Computed values

Within r2SCAN on r2SCAN+rVV10 geometries, a surface Si atom (bonded to Si and 4 Ti, and to Mo of the adsorbate; 0.1 Å below the adsorbate-free surface's top heavy atom) beside intact adsorbed MoOCl4 on pristine C54 TiSi2(001) (θ = 0.64 nm⁻²) (remark: the thin slab distorts; the surface is metastable, as it has a lower form; partly dissociated, with a bond stretched by over 18%; at best metastable, as a reacted form is lower) is found to have a ground-state QTAIM charge of Si of -0.39 e and a Q_Bader of Si (final state, incl. core-hole charge) of -1.01 e.
A Si atom (in C3H9Si; bonded to 3 C, and to O of the surface) of reacted SiMe3Cl (split into C3H10OSi (with OH from the slab, with no bond to the surface) and Cl (on Zn)) on hydroxylated wurtzite ZnO(10-10) with 3.0 terminal OH, 3.0 bridging OH and 3.0 H2O per nm² (θ = 0.75 nm⁻²) was studied in r2SCAN on r2SCAN+rVV10 geometries (remark: other products may be lower), where its ground-state QTAIM charge of Si equals 2.90 e, its Q_Bader of Si (final state, incl. core-hole charge) equals 2.14 e and its increase in the adsorbate's Bader electron population with the core hole (an overestimate of the charge transfer) equals 0.23.
An oxygen vacancy defect neighboring a titanium-on-hafnium substitution in zircon-type hafnium orthosilicate (charge 0, atom: Si with 3 O at 1.65 to 1.68 Å, 1.4 Å from the defect) was studied in r²SCAN (remark: the vacancy's electrons may be shared out unevenly), where its Si Bader charge q (ground state) equals 2.03 e and its shift in the QTAIM atomic charge of Si from its value in the defect-free crystal equals -1.16 e.
A scandium-on-silicon substitution neighboring a boron-on-silicon substitution in 4H-carborundum (4H, q = 0, Si site (4 × C at 1.88–1.89 Å)) was studied in r²SCAN, where its net atomic charge from Bader analysis for one Si atom 4.0 Å from the center of the defect equals 2.73 e, its net atomic charge from Bader analysis for one Si atom 4.4 Å from the center of the defect equals 2.56 e and its net atomic charge from Bader analysis for one C atom 6.1 Å from the center of the defect equals -2.68 e.
A surface Si atom (bonded to 2 Si and Ge, and to Cl of the adsorbate; 0.7 Å below the adsorbate-free surface's top heavy atom) beside reacted AlMe2Cl (split into CH3AlCl (on Ge and Si) and CH3 (on Si)) on pristine Si0.5Ge0.5(100) with buckled dimers in a p(2×2) arrangement (θ = 0.82 nm⁻²) was studied in r2SCAN on r2SCAN+rVV10 geometries (remark: one random arrangement of the alloy; other products may be lower), where its ground-state QTAIM charge of Si equals 0.14 e and its Q_Bader of Si (final state, incl. core-hole charge) equals -0.65 e.
Within r²SCAN, a silicon-on-aluminum substitution neighboring a magnesium-on-aluminum substitution in α-aluminium oxide (charge 0, atom: Si with 6 O at 1.80 to 1.84 Å, part of the defect) is found to have a Si Bader charge q (ground state) of 3.21 e.
A Si atom (bonded to 3 H, and to 3 Ru of the surface) of intact adsorbed SiH2 on (0001) surface of ruthenium with every fcc hollow occupied by one hydrogen atom (θ = 0.99 nm⁻²) was studied in r2SCAN on r2SCAN+rVV10 geometries (remark: a bond of the surface opens), where its ground-state QTAIM charge of Si equals 1.98 e, its Q_Bader of Si (final state, incl. core-hole charge) equals 0.92 e and its increase in the adsorbate's Bader electron population with the core hole (an overestimate of the charge transfer) equals 1.15.
Within r2SCAN on r2SCAN+rVV10 geometries, a Si atom (bonded to 2 H and 2 N) of intact adsorbed SiH2(NHtBu)2 on bare Si(100), with buckled dimers (p(2×2)) (coverage 0.42 per nm²) (remark: at best metastable, as a reacted form is lower) is found to have a ground-state QTAIM charge of Si of 2.82 e, a Q_Bader of Si (final state, incl. core-hole charge) of 2.26 e and an increase in the adsorbate's Bader electron population with the core hole (an overestimate of the charge transfer) of 0.30.
A surface Si atom (bonded to H and 3 N; 0.2 Å below the adsorbate-free surface's top heavy atom; one of 2 alike) beside reacted GeH4 (split into GeH3 (on N and Si) and H (on Si)) on bare β-Si3N4 (0001) surface (θ = 0.67 nm⁻²) was studied in r2SCAN on r2SCAN+rVV10 geometries (remark: the surface is metastable, as it has a lower form; other products may be lower), where its ground-state QTAIM charge of Si equals 2.96 e, its Q_Bader of Si (final state, incl. core-hole charge) equals 2.67 e and its difference between the highest and lowest initial-state Si 2p3/2 shifts of like atoms equals 0.12 eV.
A surface Si atom (bonded to 2 O and C, and to O of the adsorbate; 0.4 Å below the adsorbate-free surface's top heavy atom) beside reacted Hf(OiPr)4 (split into C9H21HfO3 (on O) and C3H7O (on Si)) on amorphous SiO2 with a surface Si-CH3 density of 4.1 nm⁻² (θ = 0.34 nm⁻²) was studied in r2SCAN on r2SCAN+rVV10 geometries (remark: one small patch, and a learned potential made the glass; other products may be lower), where its ground-state QTAIM charge of Si equals 3.10 e and its Q_Bader of Si (final state, incl. core-hole charge) equals 2.98 e.